Crystal	Symmetry	Case	Method	Calculated lowest direct bandgap [eV]
MgTl2SiTe4	I-42m	-3% uniaxial strain along [100]	TASK	1.695